Calculated properties

| formula | symmetry | system | functional | remark | result |
|---|---|---|---|---|---|
| the gas-phase addition MoO2Cl2 + H2O → MoO(OH)2Cl2 | - | - | ωB97X-D3(BJ) | - | separation in the product of the hydrogen and oxygen atoms whose bond was cleaved 4.08 Å; Mayer's bond order for the ruptured hydrogen-oxygen bond in the reaction product 0.00; Mo-O distance in the product (new bond) 1.85 Å; Mayer bond order of the new Mo-O bond in the product 1.11; H-O distance in the product (new bond) 0.97 Å; Mayer bond order of the new H-O bond in the product 0.94 |
| CaF2 | Fm-3m | interstitial Mg | r2SCAN | the guest may have taken a host atom's site | distance between Mg and its nearest neighbor F in the 0 charge state 2.07 Å |